{"compound": "aqueous conversion of [Y(HO2)2(H2O)5]⁺ (distorted tricapped trigonal prismatic, singlet, ligand bound by 2 O and 2 OH, protonated at coordinated O ×2) to [Y(HO2)2(H2O)6]⁺ (capped square antiprismatic, singlet, ligand bound by 2 O and 1 OH, protonated at O and coordinated O)", "system": "balanced by liquid water; ligand, in any protonation state: peroxide", "method": "PBE0-D3(BJ)/SMD//B3LYP-D4 with no outer waters", "remark": "not checked against measurements", "standard Gibbs energy change at 25 °C [kJ/mol]": 16.2}
{"compound": "aqueous conversion of [Co(NH3)(H2O)5]³⁺ (octahedral, singlet) to [Co(NH3)(H2O)5]³⁺ (octahedral, quintet)", "method": "ωB97M-V/SMD//B3LYP-D4 with no outer waters", "remark": "not checked against measurements", "standard Gibbs energy change at 25 °C [kJ/mol]": 61.1}